DFT results

1. Nb$_{2}$Te$_{3}$ (niobium telluride) (space group P2$_{1}$/m, no. 11): DFT-r2SCAN stiffness coefficient c$_{46}$ 12.1 GPa
2. Ce$_{3}$PN$_{5}$ (space group I4/mcm, no. 140): DFT-r2SCAN average Bader volume of Ce 16.6 Å^3, average Bader volume of P 3.6 Å^3, average Bader volume of N 13.4 Å^3